Relaxed structures from a DFT study of an O vacancy near the interface of GeO2 on Ge(001)

They can include metastable forms and reference structures, such as a clean host or a free molecule. Learned potentials proposed many of the starting structures, and made any amorphous part.

A reaction's end (Ge124H9NO62), relaxed in r2SCAN:
196
Lattice="11.3532 0 0 0 11.3532 0 0.4811 -0.3806 28.5721" pbc="T T T"
O 5.03 4.815 0.109
H 4.379 9.266 0.066
O 5.803 0.556 0.593
O 3.176 2.829 0.822
O 8.586 8.23 0.791
H 11.153 5.429 1.018
Ge 7.223 1.368 1.314
Ge 2.043 7.435 1.281
Ge 9.771 9.473 1.314
Ge 1.979 1.654 1.434
Ge 4.296 4.027 1.517
Ge 10.194 4.357 1.53
Ge 3.878 9.166 1.488
Ge 7.462 7.113 1.663
Ge 2.962 5.638 2.747
Ge 0.209 8.399 2.654
Ge 3.065 11.182 2.699
Ge 8.62 11.194 2.65
Ge 0.197 2.754 2.759
Ge 5.931 2.79 2.835
Ge 5.749 8.358 2.864
Ge 8.757 5.597 3.027
Ge 10.086 1.267 4.091
Ge 1.537 9.884 4.147
Ge 4.501 1.26 4.158
Ge 1.57 4.204 4.194
Ge 7.203 9.867 4.173
Ge 7.275 4.173 4.322
Ge 4.411 6.912 4.283
Ge 10.232 7.05 4.266
Ge 3.04 2.734 5.537
Ge 8.727 2.695 5.604
Ge 2.976 8.431 5.582
Ge 8.697 8.467 5.57
Ge 0.13 11.263 5.593
Ge 0.221 5.592 5.686
Ge 5.831 5.554 5.72
Ge 5.87 11.264 5.66
Ge 1.587 1.344 6.971
Ge 10.126 4.144 7.031
Ge 7.294 7.04 7.016
Ge 4.417 9.833 7.017
Ge 10.084 9.855 7.049
Ge 7.302 1.32 7.062
Ge 4.412 4.112 7.075
Ge 1.623 7.017 7.079
Ge 2.998 -0.076 8.397
Ge 0.205 2.747 8.448
Ge 8.698 5.591 8.407
Ge 5.86 8.437 8.444
Ge 8.697 -0.085 8.499
Ge 5.868 2.724 8.472
Ge 3.026 5.58 8.49
Ge 0.162 8.423 8.456
Ge 7.293 4.193 9.837
Ge 1.609 9.854 9.832
Ge 4.405 1.316 9.855
Ge 10.146 1.336 9.888
Ge 1.598 4.159 9.909
Ge 4.473 7.005 9.882
Ge 10.096 6.984 9.867
Ge 7.25 9.857 9.903
Ge 0.224 -0.104 11.278
Ge 5.788 -0.081 11.302
Ge 3.044 2.744 11.319
Ge 8.729 2.812 11.252
Ge 5.879 5.567 11.287
Ge 11.518 5.584 11.307
Ge 8.669 8.398 11.282
Ge 3.046 8.463 11.256
Ge 7.216 1.443 12.59
Ge 1.641 7.027 12.646
Ge 10.148 9.804 12.644
Ge 1.637 1.295 12.73
Ge 4.479 4.173 12.745
Ge 7.244 6.991 12.729
Ge 10.121 4.171 12.768
Ge 4.392 9.861 12.783
Ge 8.637 -0.044 13.823
Ge 11.588 2.707 14.124
Ge 3.047 5.63 14.091
Ge 0.247 8.396 14.101
Ge 5.909 2.797 14.21
Ge 8.684 5.63 14.168
Ge 5.787 8.384 14.159
Ge 3.014 -0.066 14.283
Ge 10.01 1.25 15.32
Ge 7.337 9.881 15.277
Ge 1.705 4.166 15.483
Ge 10.218 6.956 15.542
Ge 4.56 1.31 15.672
Ge 7.277 4.297 15.693
Ge 4.29 7.063 15.683
Ge 1.525 9.831 15.685
Ge 9.202 8.963 16.519
Ge 10.87 10.815 16.697
Ge 8.979 2.899 16.768
Ge 3.366 3.078 16.945
Ge 11.379 5.221 16.869
Ge 6.039 11.119 16.886
O 10.536 3.667 17.064
Ge 5.644 5.599 17.133
Ge 2.858 8.454 17.245
O 4.486 4.317 17.594
H 6.916 0.565 17.848
H 8.461 6.589 17.809
N 8.771 5.66 18.067
O 8.347 8.738 18.084
O 10.785 0.192 18.326
O 8.485 2.154 18.316
H 0.449 5.609 18.272
Ge 4.644 9.723 18.318
O 2.505 2.476 18.377
O 1.975 7.508 18.546
H 7.998 5.235 18.566
H 9.503 5.773 18.762
O 3.958 11.081 19.227
O 10.589 7.548 19.422
Ge 6.239 7.065 19.495
O 5.405 8.628 19.495
O 6.774 3.894 19.588
Ge 9.06 8.426 19.658
Ge 8.253 2.937 19.842
Ge 0.889 8.048 19.824
O 1.008 9.789 19.792
Ge 10.957 10.832 19.9
Ge 2.57 2.887 20.07
O 9.648 3.926 20.183
O 7.801 7.451 20.349
O 3.859 4.016 20.351
O 9.533 9.927 20.433
O 1.125 3.742 20.514
Ge 5.501 4.36 20.745
O 5.564 6.095 20.844
Ge 3.927 0.186 20.897
O 11.317 0.795 20.954
O 2.735 1.446 21.038
O 8.018 1.827 21.16
O 5.532 0.73 21.326
Ge 10.956 3.865 21.344
O 1.248 7.559 21.464
O 3.498 10.164 21.866
Ge 6.554 1.879 22.131
O 10.86 5.429 22.065
O 5.939 3.522 22.218
O 5.689 8.389 22.575
Ge 11.162 1.09 22.67
O 10.66 2.762 22.658
Ge 0.42 6.716 22.77
Ge 4.414 9.459 23.167
O 9.988 -0.023 23.265
O 3.377 2.766 23.545
O 10.449 7.556 23.605
O 1.229 0.94 23.683
O 7.714 6.41 23.703
O 6.984 1.471 23.751
Ge 6.121 7.161 23.772
H 3.898 3.484 23.927
O 4.677 6.119 23.947
O 1.702 6.22 23.861
O 3.214 8.596 24.097
O 5.006 10.799 24.127
Ge 3.183 6.904 24.533
Ge 2.086 2.188 24.565
Ge 9.249 6.717 24.604
Ge 6.54 0.052 24.66
O 7.903 10.305 24.663
Ge 9.498 -0.311 24.927
O 1.022 3.531 24.888
O 10.069 5.242 25.085
O 6.024 8.214 25.184
O 10.494 9.764 25.551
H 9.47 0.934 25.786
O 2.819 1.47 25.979
Ge 11.253 4.297 25.971
O 8.743 7.619 26.031
O 6.389 0.656 26.295
O 3.085 6.676 26.266
Ge 7.099 8.005 26.532
O 1.714 10.159 26.492
O 10.386 2.996 26.778
O 0.455 7.709 26.906
Ge 11.532 9.427 26.888
Ge 2.658 0.138 27.081
O 0.862 5.09 27.21
O 6.399 6.602 27.292
Ge 1.743 6.613 27.421
O 6.917 9.448 27.507
O 4.192 10.761 27.503
O 8.145 4.364 27.648
Ge 5.934 10.922 27.574
Ge 9.372 3.224 28.206
Ge 6.967 5.408 28.446
O 10.813 9.913 28.412
O 1.778 0.677 28.493
O 8.604 1.657 28.507

A reaction's end (Ge124H9NO62), relaxed in r2SCAN:
196
Lattice="11.3532 0 0 0 11.3532 0 0.4811 -0.3806 28.5721" pbc="T T T"
O 4.996 4.816 0.1
H 4.34 9.273 0.061
O 5.799 0.55 0.57
O 3.153 2.812 0.815
O 8.568 8.215 0.774
H 11.138 5.419 1.022
Ge 7.214 1.355 1.311
Ge 2.033 7.421 1.293
Ge 9.755 9.458 1.3
Ge 1.967 1.635 1.449
Ge 4.273 4.012 1.508
Ge 10.176 4.348 1.53
Ge 3.858 9.159 1.49
Ge 7.442 7.101 1.649
Ge 0.184 8.382 2.649
Ge 8.598 11.172 2.646
Ge 2.938 5.615 2.75
Ge 3.046 11.165 2.713
Ge 0.17 2.735 2.755
Ge 5.907 2.772 2.824
Ge 5.727 8.341 2.858
Ge 8.728 5.582 3.018
Ge 10.059 1.249 4.087
Ge 1.508 9.865 4.145
Ge 4.481 1.243 4.159
Ge 1.54 4.183 4.195
Ge 7.177 9.847 4.171
Ge 7.247 4.155 4.31
Ge 4.386 6.893 4.277
Ge 10.202 7.034 4.261
Ge 3.009 2.709 5.534
Ge 8.692 2.675 5.597
Ge 2.945 8.409 5.576
Ge 8.664 8.443 5.57
Ge 0.098 11.241 5.588
Ge 5.802 5.529 5.709
Ge 0.183 5.571 5.683
Ge 5.841 11.242 5.66
Ge 1.55 1.319 6.968
Ge 10.08 4.127 7.029
Ge 7.254 7.013 7.011
Ge 4.38 9.81 7.015
Ge 10.051 9.835 7.043
Ge 7.269 1.298 7.059
Ge 4.386 4.085 7.064
Ge 1.59 6.993 7.07
Ge 2.956 -0.104 8.398
Ge 0.159 2.722 8.435
Ge 8.644 5.566 8.415
Ge 5.818 8.406 8.439
Ge 11.479 8.398 8.446
Ge 8.659 -0.112 8.492
Ge 5.829 2.696 8.471
Ge 2.996 5.549 8.47
Ge 1.564 9.824 9.836
Ge 4.364 1.287 9.854
Ge 10.094 1.319 9.879
Ge 1.559 4.136 9.878
Ge 7.234 4.167 9.854
Ge 4.428 6.97 9.876
Ge 10.048 6.971 9.856
Ge 7.21 9.824 9.889
Ge 5.75 -0.124 11.289
Ge 11.519 -0.127 11.266
Ge 2.987 2.723 11.299
Ge 8.676 2.779 11.259
Ge 5.812 5.54 11.311
Ge 11.472 5.555 11.263
Ge 2.992 8.41 11.256
Ge 8.623 8.38 11.286
Ge 7.146 1.404 12.589
Ge 1.556 6.989 12.64
Ge 1.596 1.256 12.704
Ge 10.092 4.164 12.735
Ge 7.244 6.928 12.73
Ge 10.087 9.807 12.655
Ge 4.394 4.127 12.76
Ge 4.366 9.793 12.762
Ge 8.589 -0.035 13.862
Ge 11.525 2.671 14.082
Ge 2.907 5.568 14.109
Ge 11.535 8.392 14.096
Ge 2.963 -0.134 14.221
Ge 5.864 2.777 14.197
Ge 8.629 5.523 14.18
Ge 5.787 8.332 14.153
Ge 7.297 9.859 15.312
Ge 9.924 1.331 15.362
Ge 1.55 4.098 15.54
Ge 10.135 6.976 15.525
Ge 4.472 1.232 15.596
Ge 4.142 7.103 15.605
Ge 6.985 4.428 15.675
Ge 1.437 9.868 15.66
Ge 9.154 8.965 16.585
Ge 8.72 3.011 16.685
Ge 10.806 10.881 16.705
Ge 3.247 2.918 16.918
Ge 11.253 5.279 16.905
Ge 5.976 11.12 16.874
Ge 2.788 8.519 17.227
O 4.682 3.936 17.299
O 9.908 4.191 17.272
Ge 4.87 5.707 17.425
H 7.101 6.95 17.718
H 6.835 0.612 17.814
O 8.325 8.698 18.18
O 10.94 0.302 18.317
O 8.389 2.185 18.265
H 0.443 5.61 18.28
N 6.54 6.385 18.356
Ge 4.599 9.753 18.354
O 2.448 2.527 18.47
O 1.916 7.516 18.498
H 7.085 5.543 18.592
H 3.963 6.064 18.616
O 3.946 -0.217 19.252
O 10.586 7.578 19.477
O 7.069 4.123 19.741
Ge 9.145 8.552 19.721
O 5.323 8.718 19.652
Ge 8.443 2.982 19.797
Ge 0.9 8.057 19.825
O 1.087 9.792 19.77
Ge 11.112 10.924 19.878
Ge 6.329 7.36 20.016
Ge 2.752 2.966 20.127
O 9.967 3.777 20.062
O 4.15 4.025 20.151
O 9.64 10.089 20.385
O 7.913 7.751 20.667
O 1.414 3.882 20.758
Ge 5.696 4.39 20.833
Ge 4.059 0.22 20.925
O 11.566 0.83 20.966
O 8.166 1.884 21.128
O 5.695 6.127 21.103
O 3.002 1.58 21.151
O 5.72 0.642 21.296
Ge 11.127 3.869 21.36
O 1.272 7.568 21.462
O 3.562 10.211 21.882
Ge 6.711 1.832 22.097
O 10.871 5.43 22.056
O 6.008 3.441 22.251
O 5.711 8.371 22.56
Ge 11.309 1.102 22.678
O 10.772 2.762 22.66
Ge 0.431 6.722 22.762
O 10.138 -0.041 23.227
Ge 4.459 9.472 23.176
O 10.45 7.556 23.587
O 1.368 0.97 23.7
O 7.128 1.429 23.721
O 3.473 2.869 23.669
O 7.725 6.382 23.706
Ge 6.138 7.139 23.777
O 1.714 6.246 23.861
O 4.687 6.118 23.969
H 4.005 3.534 24.123
O 3.26 8.608 24.1
O 5.092 10.807 24.111
Ge 3.193 6.916 24.545
Ge 6.64 0.03 24.64
Ge 2.16 2.233 24.622
Ge 9.266 6.709 24.6
O 7.997 10.28 24.608
Ge 9.588 -0.327 24.875
O 1.036 3.533 24.91
O 10.094 5.24 25.078
O 6.065 8.228 25.16
O 10.543 9.737 25.53
H 9.551 0.928 25.723
Ge 11.261 4.295 25.986
O 8.762 7.607 26.028
O 2.848 1.505 26.051
O 6.479 0.628 26.274
O 3.094 6.678 26.273
Ge 7.118 7.988 26.527
O 1.734 10.163 26.479
O 10.38 2.997 26.78
O 0.476 7.704 26.912
Ge 11.559 9.422 26.891
Ge 2.685 0.125 27.092
O 0.869 5.085 27.225
O 6.4 6.575 27.25
Ge 1.755 6.606 27.438
O 4.232 10.736 27.432
O 6.936 9.425 27.505
Ge 5.968 10.909 27.549
O 8.115 4.334 27.644
Ge 9.359 3.214 28.207
Ge 6.945 5.394 28.433
O 10.806 9.902 28.4
O 1.795 0.607 28.515
O 8.609 1.639 28.511

A reaction's end (Ge124H9NO62), relaxed in r2SCAN:
196
Lattice="11.3532 0 0 0 11.3532 0 0.4811 -0.3806 28.5721" pbc="T T T"
O 5.029 4.814 0.109
H 4.379 9.265 0.066
O 5.803 0.555 0.593
O 3.175 2.828 0.822
O 8.586 8.23 0.791
H 11.155 5.427 1.019
Ge 7.223 1.368 1.314
Ge 2.043 7.434 1.281
Ge 9.77 9.473 1.314
Ge 1.979 1.653 1.435
Ge 4.296 4.026 1.516
Ge 10.194 4.356 1.53
Ge 3.878 9.165 1.488
Ge 7.462 7.112 1.663
Ge 2.961 5.637 2.747
Ge 0.208 8.398 2.654
Ge 3.065 11.181 2.699
Ge 8.62 11.194 2.651
Ge 0.197 2.753 2.76
Ge 5.93 2.79 2.835
Ge 5.748 8.358 2.864
Ge 8.756 5.596 3.027
Ge 10.086 1.266 4.091
Ge 1.537 9.884 4.147
Ge 4.501 1.259 4.158
Ge 1.57 4.203 4.194
Ge 7.203 9.866 4.173
Ge 7.275 4.173 4.322
Ge 4.411 6.911 4.283
Ge 10.232 7.049 4.266
Ge 3.04 2.734 5.537
Ge 8.727 2.695 5.604
Ge 2.976 8.431 5.582
Ge 8.697 8.466 5.57
Ge 0.13 11.262 5.593
Ge 0.222 5.591 5.686
Ge 5.831 5.553 5.72
Ge 5.87 11.264 5.66
Ge 1.587 1.344 6.971
Ge 10.126 4.144 7.031
Ge 7.294 7.04 7.016
Ge 4.417 9.832 7.017
Ge 10.084 9.855 7.05
Ge 7.302 1.319 7.062
Ge 4.412 4.111 7.076
Ge 1.623 7.016 7.079
Ge 2.998 -0.077 8.397
Ge 0.206 2.746 8.448
Ge 8.698 5.59 8.407
Ge 5.86 8.436 8.444
Ge 8.697 -0.086 8.499
Ge 5.868 2.724 8.472
Ge 3.026 5.579 8.49
Ge 0.162 8.423 8.456
Ge 7.293 4.192 9.837
Ge 1.609 9.853 9.832
Ge 4.406 1.315 9.855
Ge 10.147 1.335 9.888
Ge 1.598 4.158 9.909
Ge 4.473 7.005 9.882
Ge 10.097 6.984 9.867
Ge 7.25 9.857 9.903
Ge 0.225 -0.105 11.278
Ge 5.788 -0.082 11.302
Ge 3.044 2.743 11.319
Ge 8.73 2.812 11.252
Ge 5.879 5.567 11.287
Ge 11.518 5.584 11.308
Ge 8.669 8.398 11.283
Ge 3.046 8.462 11.256
Ge 7.216 1.443 12.59
Ge 1.642 7.027 12.646
Ge 10.148 9.803 12.645
Ge 1.637 1.294 12.73
Ge 4.479 4.172 12.745
Ge 7.244 6.99 12.729
Ge 10.121 4.171 12.768
Ge 4.393 9.861 12.783
Ge 8.637 -0.044 13.823
Ge 11.588 2.706 14.125
Ge 3.047 5.629 14.092
Ge 0.248 8.395 14.101
Ge 5.909 2.796 14.21
Ge 8.684 5.629 14.168
Ge 5.788 8.384 14.159
Ge 3.014 -0.066 14.282
Ge 10.01 1.25 15.32
Ge 7.337 9.881 15.277
Ge 1.704 4.166 15.484
Ge 10.218 6.955 15.542
Ge 4.56 1.309 15.672
Ge 7.277 4.296 15.693
Ge 4.289 7.063 15.684
Ge 1.525 9.831 15.685
Ge 9.201 8.963 16.519
Ge 10.87 10.814 16.697
Ge 8.979 2.897 16.768
Ge 3.366 3.077 16.944
Ge 11.378 5.221 16.87
Ge 6.039 11.119 16.886
O 10.535 3.667 17.065
Ge 5.644 5.599 17.133
Ge 2.858 8.454 17.245
O 4.487 4.316 17.594
H 6.915 0.565 17.848
H 8.461 6.591 17.814
N 8.772 5.662 18.068
O 8.346 8.738 18.085
O 10.785 0.192 18.326
O 8.485 2.154 18.316
H 0.449 5.61 18.272
Ge 4.644 9.723 18.319
O 2.507 2.474 18.377
O 1.974 7.509 18.547
H 7.998 5.233 18.562
H 9.501 5.773 18.766
O 3.958 11.081 19.228
O 10.588 7.55 19.422
Ge 6.239 7.065 19.495
O 5.404 8.628 19.495
O 6.773 3.893 19.587
Ge 9.059 8.427 19.659
Ge 8.252 2.936 19.843
Ge 0.888 8.049 19.825
O 1.008 9.791 19.793
Ge 10.956 10.833 19.9
Ge 2.569 2.887 20.07
O 9.646 3.926 20.184
O 7.8 7.453 20.349
O 3.857 4.017 20.352
O 9.532 9.929 20.433
O 1.122 3.741 20.51
Ge 5.501 4.36 20.744
O 5.565 6.094 20.843
Ge 3.926 0.186 20.898
O 11.316 0.796 20.954
O 2.735 1.446 21.039
O 8.017 1.826 21.16
O 5.531 0.73 21.327
Ge 10.956 3.865 21.343
O 1.248 7.561 21.465
O 3.497 10.165 21.867
Ge 6.553 1.879 22.132
O 10.861 5.43 22.061
O 5.939 3.522 22.218
O 5.687 8.389 22.575
Ge 11.161 1.091 22.67
O 10.661 2.764 22.658
Ge 0.42 6.716 22.77
Ge 4.413 9.459 23.167
O 9.987 -0.021 23.265
O 3.377 2.766 23.546
O 10.448 7.556 23.604
O 1.229 0.94 23.684
O 7.713 6.409 23.703
O 6.983 1.471 23.752
Ge 6.12 7.16 23.772
H 3.896 3.485 23.927
O 4.677 6.118 23.948
O 1.702 6.22 23.86
O 3.213 8.596 24.098
O 5.005 10.799 24.128
Ge 3.182 6.904 24.533
Ge 2.085 2.188 24.566
Ge 9.248 6.716 24.604
Ge 6.539 0.052 24.66
O 7.902 10.305 24.663
Ge 9.497 -0.311 24.927
O 1.023 3.532 24.89
O 10.069 5.241 25.084
O 6.024 8.213 25.184
O 10.495 9.765 25.55
H 9.47 0.934 25.788
O 2.819 1.469 25.98
Ge 11.252 4.297 25.971
O 8.743 7.619 26.031
O 6.389 0.656 26.295
O 3.083 6.675 26.266
Ge 7.099 8.005 26.532
O 1.714 10.158 26.493
O 10.385 2.996 26.778
O 0.454 7.708 26.905
Ge 11.532 9.427 26.888
Ge 2.658 0.137 27.081
O 0.86 5.09 27.211
O 6.399 6.601 27.292
Ge 1.741 6.613 27.421
O 6.918 9.447 27.507
O 4.192 10.76 27.503
O 8.144 4.364 27.648
Ge 5.934 10.921 27.574
Ge 9.371 3.224 28.206
Ge 6.966 5.408 28.446
O 10.811 9.913 28.412
O 1.777 0.676 28.494
O 8.603 1.656 28.507

A reaction's end (Ge124H9NO62), relaxed in r2SCAN:
196
Lattice="11.3532 0 0 0 11.3532 0 0.4811 -0.3806 28.5721" pbc="T T T"
O 4.958 4.811 0.078
H 4.192 9.457 0.062
O 1.318 0.721 0.204
O 5.878 0.397 0.526
O 3.091 2.808 0.824
O 8.513 8.243 0.801
H 11.097 5.461 1.007
Ge 7.194 1.34 1.284
Ge 2.019 7.448 1.289
Ge 9.705 9.478 1.302
Ge 4.226 4.022 1.486
Ge 10.138 4.385 1.514
Ge 3.798 9.235 1.506
Ge 1.951 1.641 1.561
Ge 7.357 7.113 1.585
Ge 0.157 8.409 2.634
Ge 2.917 5.646 2.747
Ge 8.584 11.207 2.661
Ge 0.131 2.79 2.772
Ge 5.863 2.767 2.791
Ge 5.685 8.381 2.826
Ge 3.026 11.199 2.826
Ge 8.661 5.614 2.982
Ge 10.031 1.293 4.103
Ge 4.476 1.283 4.212
Ge 1.512 4.231 4.205
Ge 10.148 7.064 4.234
Ge 1.456 9.879 4.179
Ge 7.145 9.876 4.162
Ge 7.202 4.169 4.282
Ge 4.358 6.937 4.269
Ge 11.414 -0.073 5.608
Ge 8.651 2.717 5.6
Ge 2.98 2.759 5.552
Ge 2.912 8.434 5.592
Ge 8.632 8.48 5.566
Ge 0.141 5.621 5.677
Ge 5.774 5.563 5.693
Ge 5.835 11.271 5.685
Ge 1.521 1.362 6.979
Ge 10.044 4.173 7.028
Ge 7.224 7.047 7.006
Ge 4.349 9.851 7.024
Ge 7.246 1.343 7.08
Ge 4.352 4.146 7.075
Ge 1.546 7.035 7.084
Ge 10.009 9.876 7.055
Ge 2.927 -0.059 8.41
Ge 11.477 2.771 8.438
Ge 8.62 5.619 8.423
Ge 5.79 8.443 8.438
Ge 8.632 -0.064 8.513
Ge 5.798 2.752 8.476
Ge 2.956 5.602 8.492
Ge 11.446 8.452 8.463
Ge 4.334 1.345 9.858
Ge 10.073 1.369 9.895
Ge 1.515 4.182 9.894
Ge 7.207 4.224 9.86
Ge 4.39 7.037 9.89
Ge 10.021 7.023 9.876
Ge 1.533 9.879 9.856
Ge 7.182 9.862 9.894
Ge 5.714 -0.084 11.278
Ge 11.494 -0.067 11.294
Ge 2.946 2.769 11.31
Ge 8.652 2.839 11.265
Ge 5.784 5.606 11.31
Ge 11.449 5.617 11.294
Ge 8.607 8.443 11.31
Ge 2.965 8.482 11.286
Ge 7.132 1.429 12.56
Ge 1.562 1.317 12.742
Ge 4.329 4.225 12.742
Ge 7.176 7.029 12.738
Ge 1.535 7.054 12.674
Ge 10.07 9.869 12.696
Ge 10.059 4.221 12.758
Ge 4.324 9.893 12.792
Ge 8.558 0.024 13.896
Ge 5.754 2.764 14.089
Ge 11.523 2.757 14.122
Ge 11.536 8.458 14.144
Ge 2.898 5.663 14.161
Ge 8.629 5.664 14.16
Ge 5.727 8.432 14.171
Ge 2.921 -0.056 14.296
Ge 7.25 9.934 15.343
Ge 9.992 1.318 15.375
Ge 7.15 4.205 15.468
Ge 4.428 1.367 15.649
Ge 1.551 4.18 15.598
Ge 10.119 7.054 15.57
Ge 4.222 7.11 15.679
Ge 1.508 9.835 15.771
Ge 9.114 9.028 16.609
Ge 8.809 2.957 16.737
Ge 10.839 10.862 16.744
Ge 5.625 5.518 16.847
Ge 5.926 -0.113 16.873
Ge 11.226 5.345 16.939
Ge 3.309 3.127 17.02
O 9.843 4.283 17.254
Ge 2.884 8.469 17.393
O 4.527 4.305 17.553
H 6.816 0.723 17.792
H 7.028 7.166 17.913
O 8.287 8.761 18.174
O 10.809 0.322 18.34
O 8.321 2.289 18.314
H 0.373 5.647 18.335
N 6.463 6.39 18.262
Ge 4.615 9.952 18.46
O 2.629 2.682 18.606
O 1.913 7.453 18.575
H 7.095 5.743 18.732
O 3.813 -0.039 19.298
O 10.451 7.551 19.523
O 0.968 9.737 19.622
O 5.726 9.363 19.701
Ge 0.783 8.013 19.822
Ge 8.991 8.544 19.76
Ge 8.491 3.062 19.86
O 7.117 4.18 19.934
Ge 11.03 10.89 19.878
O 10.08 3.754 20.033
Ge 2.942 3.177 20.248
H 4.658 7.09 20.16
O 4.227 4.373 20.431
O 9.571 10.066 20.43
Ge 5.938 7.797 20.54
O 7.73 7.762 20.663
O 11.65 0.743 20.947
O 1.504 3.937 20.874
Ge 4.136 0.312 20.97
O 8.274 1.879 21.125
Ge 5.831 4.425 21.123
O 5.851 0.518 21.292
O 3.314 1.824 21.307
Ge 11.188 3.868 21.388
O 1.192 7.6 21.471
O 6.149 6.011 21.766
O 3.61 10.3 21.924
Ge 6.84 1.701 22.099
O 10.867 5.406 22.099
O 5.96 3.199 22.354
O 5.666 8.313 22.36
Ge 11.369 1.065 22.644
O 10.78 2.705 22.617
Ge 0.397 6.732 22.79
O 10.232 -0.093 23.232
Ge 4.518 9.464 23.164
Ge 6.157 6.777 23.482
O 1.499 0.97 23.55
H 3.974 2.853 23.582
O 10.405 7.537 23.602
O 7.37 1.259 23.677
O 7.797 6.128 23.791
O 4.586 6.016 23.909
O 1.682 6.287 23.892
O 3.31 8.592 24.047
O 5.273 10.703 24.116
O 3.782 2.497 24.458
Ge 3.203 6.905 24.539
Ge 6.823 -0.075 24.645
Ge 9.278 6.628 24.63
O 8.157 10.146 24.665
Ge 2.122 2.086 24.753
O 1.045 3.462 24.822
O 6.119 8.035 24.796
Ge 9.742 10.923 24.887
O 10.212 5.241 25.142
O 10.834 9.698 25.459
H 9.69 0.802 25.768
Ge 11.352 4.23 25.987
O 8.732 7.583 26.011
O 6.654 0.573 26.256
O 2.081 1.282 26.285
O 3.08 6.784 26.279
Ge 7.014 7.882 26.284
O 10.41 2.978 26.793
O 1.869 9.753 26.885
Ge 11.547 9.242 26.963
O 6.319 6.478 27.063
O 11.684 7.508 27.053
O 1.052 4.945 27.203
Ge 2.572 -0.053 27.263
O 6.698 9.275 27.295
O 4.265 10.953 27.282
Ge 1.769 6.547 27.445
Ge 5.987 10.874 27.473
O 8.094 4.327 27.618
Ge 9.348 3.223 28.183
Ge 6.886 5.403 28.327
O 10.645 9.858 28.334
O 8.599 1.651 28.51
